Calculated properties

Calculations on the (100) surface of GeSc2Te4 in I-4m2 (8.7 Å film) with PBEsol yield a conduction band minimum below the vacuum level of 4.24 eV. With r2SCAN, we obtain for Ge2SiN4 in P21/m a theoretical width of the largest electronic gap close to EF of 3.429 eV and a theoretical energy gap between occupied and unoccupied states of 3.429 eV. Calculations on a neutral Ti-on-Hf antisite in Ti3HfCN3 in R3m (32-atom cell, from the pure elements) with PBE yield a defect formation energy of -0.03 eV. Calculations on GeSi9 in Cm with PBEsol yield a bulk modulus B0 of 91 GPa. With PBE, we obtain for the (10-10) face of silicon carbide (SiC) in P6_3/mmc (5.0 Å film) a work function of 5.79 eV. As measured, SiC (phase not stated) has a work function of 3.5 eV (thermionic emission). With PET-OMAD-S+D3(BJ) (machine-learned potential), we obtain for an ultrathin sheet of InGaSeTe in Cm (3 layers) an energy of cleavage of 0.80 J/m². With PBE, we obtain for the (11-20) face of magnesium cadmium zinc telluride (MgCdZnTe3) in P3m1 (6.8 Å film) a surface energy of 0.25 J/m². With LDA, we obtain for a neutral Si vacancy (site 1 of 2) in HfZrSi2O8 in I-4m2 (36-atom cell) a net spin magnetic moment per cell of 4 μ_B and a highest spin magnetic moment among all atomic sites of 0.802 μ_B.